First-principles data

Calculations on PbSn (space group R-3m) with PET-OMat-S (machine-learned potential) (remark: without LO-TO splitting) yield a highest zone-center phonon of 155 cm-1.
Calculations on Zr<sub>2</sub>SiAsTe<sub>2</sub> (space group P-4m2, tetragonal) (+2.25% equibiaxial strain in (001)) with rVV10 (remark: without LO-TO splitting) yield a highest zone-center phonon of 314 cm-1.